Simulation summary

We ran r2SCAN on HSE06 geometries on N on O's site next to N on O's site in α-Al2O3 (R-3c) (charge -1, spin 1/2, about C1 symmetry) and found that its net spin on all the Al atoms is 0.04 electrons, its net spin on all the N atoms is 0.87 electrons and its net spin on all the O atoms is 0.09 electrons.

When a nitrogen antisite on the aluminum site (NAl) in wurtzite AlN (P6₃mc, hexagonal) (q = +1, S = 1/2, approximate Cs symmetry) is calculated with r2SCAN on HSE06 geometries, the net spin on all the Al atoms is 0.10 electrons and the net spin on all the N atoms is 0.90 electrons.